Calculated properties

Q: What does r2SCAN+rVV10 give for the (11-20) surface of TaWC (P3m1) (4.6 Å film)?
A: The DOS near E_F (about ±0.2 eV) is 0.732 states/eV per atom.

Task: estimate the GGA-PBEsol result for Cl substituting for Te in NiTeSe (P3m1) (1 in 9).
Answer: substitution energy E_sub -0.11 eV

Task: estimate the GGA-PBEsol result for the (11-20) surface of FePtNi (P3m1) (5.3 Å film).
Answer: electron work function 4.80 eV

Q: What does GGA-PBEsol give for Co1 Ni1 S2 (P-3m1, #164)?
A: The formation enthalpy is -0.41 eV per atom.

Task: estimate the PBE+D3(BJ) result for a neutral Se vacancy (site 4 of 7) in Nb2W2SSe7 (P3m1) (48-atom cell).
Answer: average outward displacement of the defect's nearest neighbors 0.149 angstrom and largest host-atom relaxation distance 0.269 angstrom

Task: estimate the GGA-PBE result for the Ti1 W2(010) surface (Cmmm, #65) (film thickness 6.7 Å).
Answer: DOS near E_F (about ±0.2 eV) 1.169 states/eV per atom

Task: estimate the PBEsol+D3 result for PbHgSe2 (R3m).
Answer: orientationally averaged effective hole mass (harmonic average) 0.981 m_0

Q: What does GGA-PBE give for a neutral copper vacancy (V(Cu)) (3-fold site) in covellite CuS (P63/mmc, #194) (supercell of 36 atoms)?
A: The DOS near E_F (about ±0.4 eV) is 0.393 states/eV per atom.

Task: estimate the PBEsol+D3(BJ) result for a free-standing 2D crystal of ordered Mg0.5Cd0.5Cl2 (C2/m, #12) (1 layer thick).
Answer: CBM depth below vacuum 3.82 eV

Task: estimate the GGA-PBE result for Al1 Ga4 In1 N6 (Cm, #8).
Answer: orientationally averaged effective hole mass (harmonic average) 0.432 m_0 and InGa2N3–AlGa2N3 mixing energy (Cmc21 endmembers as reference) 15.81 meV per atom

Q: What does GGA-PBE give for neutral fluorine in an interstitial position (F(i)) in Bi1 Fe1 O2 S1 (P4mm, #99) (30-atom supercell, referenced to the pure elements)?
A: The formation energy is -1.00 eV.

Task: estimate the rev-vdW-DF2 result for the ordered AlP0.75As0.25(010) surface (Cm, #8) (film thickness 3.9 Å) (remark: doubtful: it includes the strain energy of another functional's geometry).
Answer: specific surface energy 0.85 J m⁻²

Task: estimate the GGA-PBEsol result for C1 Mo1 N2 Ta2 (Amm2, #38).
Answer: cell volume per atom 11.2 Å3/atom

Q: What does PBE+D3(BJ) give for a free-standing 2D crystal of Cl1 N1 Zn2 (P3m1, #156) (1 layer thick)?
A: The cleavage energy E_cl is 0.35 J m⁻².

Q: What does GGA-PBE give for Al1 Ga2 P1 Sb2 (P3m1, #156)?
A: The DOS near E_F (about ±0.4 eV) is 0.046 states/eV per atom.

Task: estimate the GGA-PBEsol result for a neutral Al vacancy (next to 8 Al, 3 Mo and 1 Ti) in TiMoAl6 (C2/m) (24-atom cell).
Answer: DOS near E_F (about ±0.4 eV) 0.418 states/eV per atom